First-principles data

* triclinic NpPuO6 in No. 2: r²SCAN+rVV10 electron density of states mass 9.5 m_e, effective density of conduction states at 300 K 7.4e+20 per cm³, distance to the next conduction band of its spin 0.29 eV, hole mass 10 m_e, hole density of states mass 11 m_e, effective density of valence states at 300 K 8.5e+20 per cm³
* orthorhombic Ba2MgAsP in No. 36: r²SCAN+rVV10 electron density of states mass 0.54 m_e, effective density of conduction states at 300 K 1e+19 per cm³, distance to the next conduction band 0.67 eV, hole mass 0.83 m_e, hole density of states mass 0.83 m_e, effective density of valence states at 300 K 1.9e+19 per cm³
* Na2ErScTe4 in P2/m: r²SCAN+rVV10 electron density of states mass 1.3 m_e, effective density of conduction states at 300 K 3.5e+19 per cm³, distance to the next conduction band 0.00 eV, hole mass 0.48 m_e, hole density of states mass 0.87 m_e, effective density of valence states at 300 K 2e+19 per cm³
* rhombohedral Mn2SeBr2 in No. 166: r²SCAN+rVV10 electron density of states mass 5.7 m_e, effective density of conduction states at 300 K 3.4e+20 per cm³, distance to the next conduction band of its spin 0.88 eV, hole mass 1.2 m_e, hole density of states mass 2.7 m_e, effective density of valence states at 300 K 1.1e+20 per cm³
* orthorhombic Rb2LiGaAs2 in No. 72: r²SCAN+rVV10 electron density of states mass 2.7 m_e, effective density of conduction states at 300 K 1.1e+20 per cm³, distance to the next conduction band 0.00 eV, hole mass 0.88 m_e, hole density of states mass 1.4 m_e, effective density of valence states at 300 K 4e+19 per cm³
* Sr2YUS6 in P21/c: r²SCAN+rVV10 electron density of states mass 5.0 m_e, effective density of conduction states at 300 K 2.8e+20 per cm³, distance to the next conduction band of its spin 0.00 eV, hole density of states mass 28 m_e, effective density of valence states at 300 K 3.7e+21 per cm³, distance to the next valence band of its spin 0.00 eV
* C6H10N4 in P21/c: r²SCAN+rVV10 electron density of states mass 4.0 m_e, effective density of conduction states at 300 K 2e+20 per cm³, distance to the next conduction band 0.00 eV, hole mass 5.0 m_e, hole density of states mass 8.7 m_e, effective density of valence states at 300 K 6.4e+20 per cm³
* orthorhombic CsLi2Cl3 in No. 60: r²SCAN+rVV10 electron density of states mass 0.42 m_e, effective density of conduction states at 300 K 6.8e+18 per cm³, distance to the next conduction band 0.73 eV, hole mass 2.8 m_e, hole density of states mass 5.9 m_e, effective density of valence states at 300 K 3.6e+20 per cm³
* hexagonal Ba6Y2Ti4O17 in No. 194: r²SCAN electron density of states mass 3.1 m_e, effective density of conduction states at 300 K 1.4e+20 per cm³, distance to the next conduction band 0.00 eV, hole mass 2.7 m_e, hole density of states mass 2.8 m_e, effective density of valence states at 300 K 1.2e+20 per cm³
* Sr14Nb6O29 in P1: r²SCAN electron density of states mass 2.8 m_e, effective density of conduction states at 300 K 1.2e+20 per cm³, distance to the next conduction band 0.11 eV, hole mass 8.8 m_e, hole density of states mass 7.1 m_e, effective density of valence states at 300 K 4.8e+20 per cm³
* monoclinic Cu2(OH)3Cl in No. 14: r²SCAN electron density of states mass 17 m_e, effective density of conduction states at 300 K 1.8e+21 per cm³, distance to the next conduction band of its spin 0.00 eV, hole mass 5.9 m_e, hole density of states mass 9.6 m_e, effective density of valence states at 300 K 7.5e+20 per cm³
* Cs2HfI5Cl in I4mm: r²SCAN+rVV10 electron density of states mass 2.4 m_e, effective density of conduction states at 300 K 9.6e+19 per cm³, distance to the next conduction band 0.15 eV, hole mass 1.1 m_e, hole density of states mass 2.2 m_e, effective density of valence states at 300 K 8.4e+19 per cm³